Computed values

Crystal & System & Method & Remark & Result \\
\hline
amorphous SiO₂ with 4.1 OH/nm² & reaction [C4H12NSi]* + CoCp(CO)2 → [C4H12NSi]Co(C5H5)(CO)* + CO (CoCp(CO)2 = dicarbonyl(cyclopentadienyl)cobalt) at a full inhibitor layer of bis(dimethylamino)dimethylsilane (bound by SiMe2(NMe2)2 + H* → SiC4H12N* + C2H7N; 2.1 per nm²), less one molecule per cell,, 1.45 nm² cell, gas at 10 Pa & transition-state theory on HSE06-D3(BJ)//r²SCAN+rVV10 & not checked against measurements; its electronic state is in doubt; one patch of a glass that a learned potential made; the reference layer relaxed to a lower form; the slab has a lower form; with estimated vibrations & Arrhenius activation energy of the reaction from the adsorbed state (250 °C) 1.76 eV; log10 of the rate constant of the reaction from the adsorbed state in s⁻¹ (250 °C) -4.2; log10 of the reverse rate constant in s⁻¹ (250 °C) 11.4; log10 of the reaction probability per collision (250 °C) -15.8 \\
amorphous HfO₂ with 6.7 OH/nm² & reaction C6H9* + H2O → BuCCH + OH* at a full inhibitor layer of 1-hexyne (bound by BuCCH + OH* → C6H9* + H2O; 5.0 per nm²), 1.19 nm² cell, gas at 10 Pa & transition-state theory on HSE06-D3(BJ)//r²SCAN+rVV10 & r2SCAN+rVV10 missed its lab check on layers' densities and losses; one patch of a glass that a learned potential made; other bonds change too; the reference surface relaxed to a lower form & Arrhenius activation energy of the reaction from the adsorbed state (250 °C) 0.70 eV; log10 of the rate constant of the reaction from the adsorbed state in s⁻¹ (250 °C) 6.5; log10 of the reverse rate constant in s⁻¹ (250 °C) 3.9; log10 of the reaction probability per collision (250 °C) -3.3 \\
bare Co(0001) surface & reaction C2H5O* + H2 → EtOH + H* at a full inhibitor layer of ethanol (bound by EtOH → C2H5O* + ½ H2; 5.4 per nm²), 1.47 nm² cell, gas at 10 Pa & transition-state theory on optB88-vdW//r²SCAN+rVV10 & r2SCAN+rVV10 missed its lab check on layers' densities and losses; a bond of the adsorbed molecule is much longer than in the gas & Arrhenius activation energy of the reaction from the adsorbed state (250 °C) 0.50 eV; log10 of the rate constant of the reaction from the adsorbed state in s⁻¹ (250 °C) 8.2 \\
pristine (110) surface of NiAl & reaction [C4H9S]* + Hf(NMe2)4 → NMe2* + [C4H9S]Hf(NMe2)3 (Hf(NMe2)4 = tetrakis(dimethylamido)hafnium) at a full inhibitor layer of butanethiol (bound by BuSH → C4H9S* + ½ H2; 6.5 per nm²), 0.92 nm² cell, gas at 10 Pa & transition-state theory on rev-vdW-DF2//r²SCAN+rVV10 & not checked against measurements; a higher saddle may lie on the way; a surface atom is drawn up, over an unknown barrier; an inhibitor lifts off the surface, over an unknown barrier; crowded by its periodic images; from a constrained structure, not a true saddle; includes a rearrangement of the surface; the products lie above the transition state; the top may be a constrained point on the way into the layer; with estimated vibrations & Arrhenius activation energy of the reaction from the adsorbed state (250 °C) 2.04 eV; log10 of the rate constant of the reaction from the adsorbed state in s⁻¹ (250 °C) -11.1 \\
amorphous InGaZnO₄ with 6.9 OH/nm² & reaction O-H* + Ru(EtCp)2 → O-Ru(EtCp)* + EtCpH (Ru(EtCp)2 = bis(ethylcyclopentadienyl)ruthenium) at a full inhibitor layer of aniline (bound by aniline + OH* → C6H6N* + H2O; 4.3 per nm²), 1.16 nm² cell, gas at 10 Pa & transition-state theory on optB88-vdW//r²SCAN+rVV10 & not checked against measurements; a higher saddle may lie on the way; one patch of a glass that a learned potential made; the slab has a lower form; with estimated vibrations & Arrhenius activation energy of the reaction from the adsorbed state (250 °C) 3.77 eV; log10 of the rate constant of the reaction from the adsorbed state in s⁻¹ (250 °C) -23.6; log10 of the reverse rate constant in s⁻¹ (250 °C) 13.0; log10 of the reaction probability per collision (250 °C) -33.2 \\
amorphous Si3N4 with 4.3 NH2 and 4.3 NH per nm² & reaction [C8H17O3P]H* + Hf(NMe2)4 → [C8H17O3P]Hf(NMe2)3* + HNMe2 (Hf(NMe2)4 = tetrakis(dimethylamido)hafnium) at a full inhibitor layer of octylphosphonic acid (bound by OctPO3H2 + NH2* → PC8H18O3* + NH3; 4.3 per nm²), less one molecule per cell,, 1.16 nm² cell, gas at 10 Pa & transition-state theory on ωB97M-V//r²SCAN+rVV10 & not checked against measurements; from a constrained structure, not a true saddle; its edge-sharing tetrahedra may be unusually reactive; one patch of a glass that a learned potential made; the reference layer relaxed to a lower form; the slab has a lower form; with estimated vibrations & Arrhenius activation energy of the reaction from the adsorbed state (250 °C) 0.97 eV; log10 of the rate constant of the reaction from the adsorbed state in s⁻¹ (250 °C) -0.8; log10 of the reverse rate constant in s⁻¹ (250 °C) 1.7; log10 of the reaction probability per collision (250 °C) -13.6 \\
amorphous Al₂O₃ with 7.2 OH/nm² & reaction O-H* + MoO2Cl2 → O-MoO2Cl* + HCl at a full inhibitor layer of acetylacetone (enol) (bound by Hacac + OH* → C5H7O2* + H2O; 3.6 per nm²), less one molecule per cell,, 1.11 nm² cell, gas at 10 Pa & transition-state theory on HSE06-D3(BJ)//r²SCAN+rVV10 & not checked against measurements; from a constrained structure, not a true saddle; one patch of a glass that a learned potential made; the slab has a lower form; the top may be a constrained point on the way into the layer; with estimated vibrations & Arrhenius activation energy of the reaction from the adsorbed state (400 °C) 0.21 eV; log10 of the reaction probability per collision (400 °C) -4.3 \\
bare Ru(0001) surface & reaction [C7H7N]H* + Hf(NMe2)4 → [C7H7N]Hf(NMe2)3* + HNMe2 (Hf(NMe2)4 = tetrakis(dimethylamido)hafnium) at a full inhibitor layer of p-toluidine (bound by toluidine → C7H8N* + ½ H2; 1.9 per nm²), 1.57 nm² cell, gas at 10 Pa & transition-state theory on r²SCAN+rVV10 & not checked against measurements; with estimated vibrations & Arrhenius activation energy of the reaction from the adsorbed state (250 °C) 0.73 eV; log10 of the prefactor of the reaction from the adsorbed state in s⁻¹ (250 °C) 8.6; log10 of the rate constant of the reaction from the adsorbed state in s⁻¹ (250 °C) 1.5; log10 of the reverse rate constant in s⁻¹ (250 °C) 7.1; log10 of the reaction probability per collision (250 °C) -10.2 \\